DFT results

According to r2SCAN+rVV10 shifted to the HSE06 gap, PbCs₂ICl₃ (I4mm) has an index of refraction at 589 nm for light polarized perpendicular to the c-axis of 1.91 and an index of refraction along c at a wavelength of 589 nm of 1.93.
According to r2SCAN shifted to the HSE06 gap, NbCuS₃ (Pnma) has a refractive index n_a at 589 nm of 3.04, a n (E ∥ b, λ = 589 nm) of 3.77 and an index of refraction along c at a wavelength of 589 nm of 3.67.
According to r2SCAN+rVV10 shifted to the HSE06 gap, W2MoTe2S4 (P-6m2) has an index of refraction at 589 nm for light polarized perpendicular to the c-axis of 4.57 and an index of refraction along c at a wavelength of 589 nm of 3.44.
At the r2SCAN shifted to the HSE06 gap level, VBa₃O₆ (Cmc2₁) shows a refractive index n_a at 589 nm of 1.91, a n (E ∥ b, λ = 589 nm) of 1.90 and an index of refraction along c at a wavelength of 589 nm of 0.93.
At the r2SCAN+rVV10 shifted to the HSE06 gap level, Ra₂NBr (R3̄m) shows an index of refraction at 589 nm for light polarized perpendicular to the c-axis of 2.44 and an index of refraction along c at a wavelength of 589 nm of 2.42.
At the r2SCAN+U+rVV10 shifted to the HSE06 gap level, MoKCsBr₆ (P312) shows an index of refraction at 589 nm for light polarized perpendicular to the c-axis of 2.34 and an index of refraction along c at a wavelength of 589 nm of 1.44.
According to r2SCAN shifted to the HSE06 gap, Sn₂CaSrO₆ (Pmc2₁) has a refractive index n_a at 589 nm of 1.96, a n (E ∥ b, λ = 589 nm) of 1.97 and an index of refraction along c at a wavelength of 589 nm of 1.96.
According to r2SCAN shifted to the HSE06 gap, TiSc₃Na₃S₈ (R3̄m) has an index of refraction at 589 nm for light polarized perpendicular to the c-axis of 3.17 and an index of refraction along c at a wavelength of 589 nm of 2.48.
According to r2SCAN+rVV10 shifted to the HSE06 gap, Fr(NH3)2NH2 (C2221) has a refractive index n_a at 589 nm of 1.64, a n (E ∥ b, λ = 589 nm) of 1.72 and an index of refraction along c at a wavelength of 589 nm of 1.62.
At the r2SCAN+rVV10 shifted to the HSE06 gap level, RhTlF₆ (C2/m) shows a n (E ∥ b, λ = 589 nm) of 1.74, a RI at 589 nm (36° from the c axis) of 1.96 and a RI at 589 nm (vibration direction 48° from a) of 2.31.
According to r2SCAN+rVV10 shifted to the HSE06 gap, C₂₈H₂₆N₄O₆ (P1̄) has a RI at 589 nm (vibration direction 48° from a) of 1.56, a refractive index for 589 nm light polarised at an angle of 19° to the b-axis of 1.70 and a RI at 589 nm (41° from the c axis) of 2.35.
According to r2SCAN+rVV10 shifted to the HSE06 gap, RhSbBr₆ (C2) has a RI at 589 nm (46° from the c axis) of 2.65, a n (E ∥ b, λ = 589 nm) of 2.76 and a RI at 589 nm (vibration direction 26° from a) of 2.80.
According to r2SCAN+rVV10 shifted to the HSE06 gap, Nb₃SeBr₃Cl₄ (P3m1) has an index of refraction at 589 nm for light polarized perpendicular to the c-axis of 2.40 and an index of refraction along c at a wavelength of 589 nm of 2.55.
At the r2SCAN+rVV10 shifted to the HSE06 gap level, ReRbCsO₄ (I4̄) shows an index of refraction at 589 nm for light polarized perpendicular to the c-axis of 1.76 and an index of refraction along c at a wavelength of 589 nm of 1.62.
At the r2SCAN+U shifted to the HSE06 gap level, V₄MnCu₃O₁₄ (P1) shows a refractive index for 589 nm light polarised at an angle of 46° to the b-axis of 2.17, a RI at 589 nm (15° from the c axis) of 2.94 and a RI at 589 nm (vibration direction 41° from a) of 3.76.
According to r2SCAN+rVV10 shifted to the HSE06 gap, Au₂Se₃ (C2/c) has a n (E ∥ b, λ = 589 nm) of 4.18, an index of refraction at 589 nm for light polarized perpendicular to the ab-plane of 3.22 and a refractive index n_a at 589 nm of 4.35.